First-principles data

| formula | symmetry | system | functional | remark | result |
|---|---|---|---|---|---|
| an N vacancy near the interface of Si3N4 on the polar faces of GaN | - | 6.0 Å into the GaN from interface 2, the N face, (000-1), of GaN against Si3N4, at a site bonded to 4 Ga | HSE06 | one site in one model; a metastable level; this method missed its lab check | vertical CTL from q = +2 to q = +1 with respect to the GaN VBM 1.32 eV |
| H-containing amorphous SiOCN (11 at.% H, simulated as Si$_{40}$O$_{40}$N$_{18}$C$_{10}$H$_{14}$) | - | reaction Si-N + CH3OH → Si-OCH3 + H-N of one molecule with one Si-N bond, at a single typical bond 1.78 Å long, where the attacked Si has 1 Si–O, 2 Si–N and 1 Si–C bonds and the leaving N has 3 N–Si bonds, the reacting one at 109° and 126° to the others | PBE0-D3(BJ) on r²SCAN+rVV10 geometries | the glass is a bond-switching model; the attacked bond doesn't fully break; a higher saddle may lie on the way | theoretical HOMO–LUMO gap of the transition-state cell at Γ 6.22 eV |
| amorphous indium gallium oxide with an atomic In:Ga ratio of 1:2 | - | In atom (bonded to 6 O; to 5 O without the defect; 2.80 Å from the defect) at interstitial H (charge -1; as a hydroxyl; nearest metals Ga at 2.4 Å, Ga at 2.5 Å, Ga at 2.6 Å, Ga at 2.6 Å and In at 2.8 Å) | HSE06 on r²SCAN geometries | such values missed their lab check, which had only other elements; a learned potential made the glass; metals trap two of the electrons, and in HSE06 such forms are almost never as stable as charge +1; includes a lasting rearrangement of the glass; the sign means little, as η is near 1 | indium-115 quadrupolar coupling C_Q -249 MHz |
| non-crystalline In–Ga–Zn oxide with [In]:[Ga]:[Zn] = 5:1:3 | - | In atom (bonded to 6 O; 3.98 Å from the defect) at interstitial H (charge -1; as H on metal; nearest metals Zn at 1.7 Å, In at 1.9 Å, In at 2.7 Å, In at 3.3 Å and Ga at 3.3 Å) | LAK on r²SCAN geometries | such values missed their lab check, which had only other elements; a learned potential made the glass; usually not the lowest form at this charge | indium-115 quadrupolar coupling C_Q 91 MHz |
| NiAl | Pm-3m | He migration by the interstitial mechanism, under 1 bar of He, as if the solution stayed dilute and no compound formed | PBEsol + harmonic transition-state theory on rescaled r²SCAN geometries and vibrations | not checked against measurements; rough, as the barrier is comparable to kT | log10 permeability in atoms/(m·s) at 100 °C -47.5; log10 permeability in atoms/(m·s) at 400 °C -18.9; log10 permeability in atoms/(m·s) at 800 °C -5.6 |
| amorphous ZrF4 | - | reaction Zr* + 4 F* + 2 NH3(g) → Zr vacancy + ZrF4(NH3)2(g) at a top Zr atom (originally bonded to 6 F), 1.39 nm² cell | rev-vdW-DF2//r²SCAN+rVV10 | not checked against measurements; one site of one small amorphous model | energy of the overall reaction per atom removed 0.71 eV |
| HfSiO4 | I41/amd | Ti on Hf's site next to a vacancy of Si, charge -1, spin 1/2, about C2v symmetry, nucleus: Si with 4 O at 1.62 to 1.64 Å, 4.28 Å from the atom with the most spin, mean of 2 alike | PBEsol on HSE06 geometries | - | ∫(ρ↑ − ρ↓) dV over the atom's Voronoi cell 0.000 electrons |
| an O vacancy holding one H in amorphous Sn-Zn oxide (Sn:Zn = 1:1) | - | charge -1, with H bonded to Zn at 1.73 Å, Zn at 1.76 Å, and 2.58 Å from the nearest O | r2SCAN | a learned potential made the glass; this method's wavenumbers just missed their lab check | ω$_{max}$ of H (harmonic) 1355 cm^-1; Bader atomic charge of H -0.49 e |
| amorphous form of InGaZnO$_{4}$ | - | O atom (bonded to 4 Zn; 2.85 Å from the defect) at an O vacancy with one H 2.2 Å away (charge -1; as H on metal; the missing O was bonded to 1 Ga and 2 Zn; the metals nearest to the vacant site are Zn at 1.6 Å, Ga at 1.7 Å, Zn at 1.7 Å, Zn at 2.7 Å and Zn at 3.3 Å) | LAK on r²SCAN geometries | such values missed their lab check; a learned potential made the glass; it may ionize in a larger cell; metals trap two of the electrons, and in HSE06 such forms are almost never as stable as charge +1 | C_Q (e²qQ/h) of ¹⁷O -1.36 MHz |
| gas-phase insertion reaction of GeH$_{2}$ with Al(CH$_{3}$)$_{2}$Cl giving Al(GeH$_{2}$CH$_{3}$)(CH$_{3}$)Cl | - | - | ωB97X-D3(BJ) | - | bond length r(Al–C) (reactant 1, reacting bond) 1.94 Å; Mayer bond order of the first reactant's reacting aluminum–carbon bond 1.10; Hirshfeld partial charge on the Al atom of the first reactant 0.58 e |
| diffusion of the pair of substitutional Si and a vacancy on Rh sites in bulk CsCl-type RhAl | - | - | r2SCAN | not checked against measurements | diffusion barrier 3.54 eV |
| Mo | Im-3m | cleavage through a sheet of Rh on Mo sites in the (100) plane, 2.52 Rh per nm² or 1 per 4 primitive cells of the plane, neutral cell, cut between atomic planes 1.58 Å apart | r2SCAN | r2SCAN probably overstates the clean faces' magnetism | cleavage stress σ at an opening of 0.25 Å (unrelaxed) 26.5 GPa; cleavage stress σ at an opening of 0.45 Å (unrelaxed) 35.6 GPa; cleavage stress σ at an opening of 0.65 Å (unrelaxed) 38.6 GPa; cleavage stress σ at an opening of 0.9 Å (unrelaxed) 36.4 GPa; cleavage stress σ at an opening of 1.4 Å (unrelaxed) 26.4 GPa; cleavage stress σ at an opening of 2.2 Å (unrelaxed) 11.8 GPa |
| elementary step SiHCl$_{3}$* → SiCl$_{3}$* + H* on the Si-precovered (15.8 per nm²) Si-terminated PtSi(011) surface, axes b < a < c | - | cell cross-section 1.58 nm^2 | harmonic transition-state theory on r²SCAN+rVV10//rev-vdW-DF2 | the same calculation in rev-vdW-DF2 missed its lab check on clean surfaces' barriers; the saddle has no imaginary mode on a rigid slab; the search may have missed a lower arrangement of the layer; may be too fast, as any rise to the separated fragments isn't counted | log₁₀ of the forward rate constant k$_{f}$ (s⁻¹) at 200 °C 5.1; log₁₀ of the forward rate constant k$_{f}$ (s⁻¹) at 300 °C 6.3; log₁₀ of the forward rate constant k$_{f}$ (s⁻¹) at 400 °C 7.0; log10 of the reactive sticking coefficient at 300 °C -6.2 |
| Si$_{0.5}$Ge$_{0.5}$ biaxially strained to match the underlying Si(001) substrate | - | Ge atom (bonded to 2 Ge at 2.46 Å and 1 Si at 2.46 Å; 2.1 Å from the defect's centre; 4.7 Å into the Si0.5Ge0.5 from the interface) at a Si vacancy (charge -2; 3.5 Å into the Si0.5Ge0.5 from the interface) in a stack | r²SCAN ΔSCF on HSE06 geometries | atoms' shifts narrowly missed their lab check; one small model of the interface | Ge 2p core-level shift relative to the same atom in the defect-free structure -0.96 eV |
| HfF$_{4}$ in amorphous form | - | ligand transfer F* + HI → I* + HF, which hands I to a top Hf atom (originally bonded to 6 F), 1.39 nm^2 surface supercell | RPBE//r²SCAN+rVV10 | not checked against measurements; one site of one small amorphous model | adsorption energy before reaction (negative if bound) 0.22 eV; reaction energy from the separated reactants to the separated products 0.58 eV; reaction energy from the separated reactants to the adsorbed products, before desorption 0.82 eV; energy to desorb the gaseous product -0.24 eV |
| aqueous-phase reaction of OH⁻ with Ge(OH)$_{2}$F-GeH$_{3}$ (Ge cluster model) that breaks the Ge-Ge bond | - | 3 added explicit waters, c(etchant) = 1 mol/L, along the associative path | r²SCAN-D4/SMD//B3LYP-D4 | this method missed its lab check | G(reactant complex) − G(separated reactants) at 25 °C -8.6 kJ/mol; ΔG(separated reactants → TS1) for Ge-O formation with 2 H transfers at 25 °C 10.4 kJ/mol; relative Gibbs energy of intermediate 1 (adduct, 25 °C, separated reactants = 0) -20.0 kJ/mol; ΔG(TS2, Ge–Ge cleavage) vs. separated reactants at 25 °C 67.9 kJ/mol; ΔG(separated reactants → Int2) at 25 °C, with the bond cleaved and a new substituent on the central atom 57.2 kJ/mol; G$_{rel}$ of the 3rd TS (Ge-O bond-forming step, T = 25 °C, zero at separated reactants) 61.3 kJ/mol |
| orthorhombic Hf0.5Zr0.5O2(100) on amorphous SiO2 | - | O atom (bonded to 1 H at 0.98 Å, 1 Si at 1.82 Å and 1 Hf at 2.20 Å; bonded to the added H; 0.6 Å into the amorphous SiO2 from the interface) at an O vacancy with added H (charge +3; 1.4 Å into the amorphous SiO2 from the interface) in a stack | r²SCAN ΔSCF on HSE06 geometries | atoms' shifts narrowly missed their lab check; one small model of the interface; the alloy is an ordered stand-in; includes a wider rearrangement of the stack; atoms move off their sites; the passivant doesn't stay bonded at the defect; includes this model's interface dipole | O 1s core-level shift from the average line within undefected orthorhombic-phase Hf$_{0.5}$Zr$_{0.5}$O$_{2}$ 2.61 eV |
| Ni_2 on clean distorted-cubic TaN(100) | - | most stable cluster geometry obtained, surface reaction not included | r²SCAN+rVV10 | this method missed its lab check; the slab's magnetism may be an artefact; a soft, vacancy-free slab, unlike the real crystal | energy gain per atom on clustering of isolated adatoms (positive if clustering is favourable) 0.38 eV; dissociation energy for loss of one atom as an isolated adatom 0.76 eV |
| 2H-WSe$_{2}$ | P6$_{3}$/mmc, no. 194 | defect pair of a selenium vacancy and a nitrogen-for-selenium substitution, 2H polytype, at the measured lattice, charge 0, C1 but nearly C3v symmetry, local vibrational mode: the highest of 3, mainly a stretch of W-N | r2SCAN | - | harm. freq. 704 cm^-1; harmonic vibrational frequency with the defect's ¹⁴N replaced by ¹⁵N 681 cm^-1 |
| TiN(111) slab capped by a complete layer of NH in place of the next N plane | - | surface N atom (bonded to H and 3 Ti, and to Hf of the adsorbate; donating an H bond to I; 0.1 Å above the adsorbate-free surface's top heavy atom; one of 3 alike) beside intact adsorbed HfI4, coverage 1.08 × 10¹⁴ cm⁻² | r²SCAN+rVV10 | an idealized termination | N-H bond distance 1.03 Å; smallest bond length d(N–Ti) 2.06 Å; length of the longest nitrogen–titanium bond 2.19 Å; N–Hf bond length to the adsorbate 2.34 Å; H···I hydrogen-bond length (as donor) 2.58 Å |
| interstitial La atom in normal-density a-SiO$_{2}$ generated by bond switching | - | charge state +1, averaged over cells | r2SCAN | the glass is a bond-switching model | Q$_{Bader}$(La) at the saddle point of the migration path 1.96 e; total magnetization at the diffusion saddle point 0.0 μ_B; La nearest-neighbor distance at the top of the migration barrier 1.98 Å; glass strain energy at the top of the migration barrier 9.75 eV |
| the gas-phase ion-pair formation e⁻ + TaO(OH)(OtBu)2 → Ta(OH)(OtBu)2⁺ + O⁻ + e⁻ | - | - | ωB97M-V//ωB97X-D3(BJ) | not checked against measurements | reaction threshold energy from thermochemistry at 0 K 12.04 eV |
| NbAl$_{3}$ | I4/mmm, no. 139 | germanium-for-niobium substitution | RPBE on r²SCAN geometries | not checked against measurements | defect formation energy of dissolved Ge, chemical potentials fixed by bulk Ge and bulk Nb 3.76 eV |
| C_O-H complex near the a-HfO$_{2}$/a-InGa$_{3}$Zn$_{2}$O$_{8}$ interface | - | at a depth of 6.8 Å in amorphous InGa$_{3}$Zn$_{2}$O$_{8}$ from interface 2 | HSE06 | one site in one model; the defect moves or rebonds away from this site; an unsure charge correction; the passivant doesn't stay bonded at the defect; includes a wider rearrangement of the stack; not checked against measurements | energy change on passivation, atoms exchanged with H$_{2}$ molecules, Fermi level at midgap of amorphous InGa$_{3}$Zn$_{2}$O$_{8}$ (negative if exothermic) -1.42 eV |
| bare monoclinic ZrO2(001) | - | etch step *Zr + *OH + HBr(g) → *Zr-Br + H2O(g) (HBr turning OH into H2O; once the site has reacted with 1 HBr), 1.07 nm² cell | rev-vdW-DF2//r²SCAN+rVV10 | not checked against measurements; a lower path may exist; the barrier may be largely the molecule's release from another site; the path doesn't form the gaseous product; the surface is metastable, as it has a lower form | ΔE‡ relative to the adsorbed reactants 0.68 eV; energy of the transition state with respect to the infinitely separated reactants 0.25 eV |
| regular Al–O bond, near-interface, SiO$_{2}$ on Al$_{0.25}$Ga$_{0.75}$N polar faces | - | 0.1 Å into the amorphous SiO2 from interface 1, the metal face, (0001), of Al0.25Ga0.75N against SiO2, total charge 0, reaction: Al-O + H2 → Al-H + H-O | r²SCAN+rVV10 | one path at one site in one model; not checked against measurements | energy of the transition state relative to the final state 0.05 eV |
| gaseous Al(OMe) | - | name: methoxoaluminium | binary-encounter-Bethe (BEB) theory on G0W0 levels//ωB97X-D3(BJ) | not checked against measurements | Maxwell-averaged electron ionisation rate coefficient ⟨σv⟩ at T$_{e}$ = 2 eV 4.9e-16 m³/s; Maxwell-averaged electron ionisation rate coefficient ⟨σv⟩ at T$_{e}$ = 3 eV 3.1e-15 m³/s; Maxwell-averaged electron ionisation rate coefficient ⟨σv⟩ at T$_{e}$ = 5 eV 1.6e-14 m³/s; Maxwell-averaged electron ionisation rate coefficient ⟨σv⟩ at T$_{e}$ = 10 eV 7e-14 m³/s |
| perovskite (SrTiO$_{3}$)_8 containing 4 substitutional Ba at Sr positions | - | one quasi-random cell, (111) film at 0% biaxial strain, space group Cc | r²SCAN+rVV10 | not checked against measurements; for one orientation of the dopants | effective coordination number (ECN) of barium 11.9; maximum displacement d$_{max}$ of Ba from its ideal site 0.07 Å; mean Ti–X distance (X = bonded atom) 1.955 Å; shortest bond distance involving titanium 1.877 Å; effective coordination number (ECN) of titanium 5.6; maximum displacement d$_{max}$ of Ti from its ideal site 0.15 Å |
| TiC | Fm$\bar{3}$m, no. 225 | rhodium-for-titanium substitution, rich limits from the elemental reference phases or the onset of spontaneous vacancy formation, neglecting secondary compound phases | RPBE on r²SCAN geometries | not checked against measurements | defect formation energy of dissolved Rh, Ti-rich chemical potentials, bulk Rh reference 2.34 eV; defect formation energy of dissolved Rh, C-rich chemical potentials, bulk Rh reference 1.84 eV |
| Au_5 on single-layer MoSe$_{2}$ | - | most stable cluster geometry obtained, surface reaction not included | rev-vdW-DF2 | the same calculation in r2SCAN+rVV10 missed its lab check | energy gain per atom on clustering of isolated adatoms (positive if clustering is favourable) 1.16 eV; dissociation energy for loss of one atom as an isolated adatom 1.19 eV; formation energy per metal atom (reference: bulk metal) 1.27 eV; energy released per atom on forming the adsorbed cluster from free gas-phase atoms (positive if exothermic) 2.10 eV; dissociation energy into adsorbed 3-atom and 2-atom clusters 1.29 eV |
| aqueous cleavage of the Si-H bond of Si-H at a corner of a ten-atom cage cut from silicon and capped with H, as on a (111) face (a cluster model of silicon) by NH2O⁻ | - | 3 added explicit waters, c(etchant) = 1 mol/L, along the associative path | r²SCAN-D4/SMD//B3LYP-D4 | this method missed its lab check; the change with temperature is unreliable | log10(k$_{Eyring}$/s⁻¹) per bond at 80 °C with 1 mol/L etchant -3.2 |
| Al–Cl bond scission in adsorbed Al(CH$_{3}$CH(CH$_{2}$)CH$_{3}$)Cl on Al-terminated D023-ZrAl$_{3}$(110), giving Al(CH$_{3}$CH(CH$_{2}$)CH$_{3}$)* + Cl* | - | - | r²SCAN+rVV10//rev-vdW-DF2 | the same calculation in rev-vdW-DF2 missed its lab check | activation energy from the adsorbed reactant 0.15 eV |